SrO₄ (C2/c, no. 15) (shear strain of +3.6% between the [100] and [010] directions) was studied in PBEsol, where its density of states within about 0.2 eV of the Fermi level equals 1.051 states/eV per atom, its energy relative to the unstrained cell equals 0.881 meV/atom and its shear stress equals 0.688 GPa.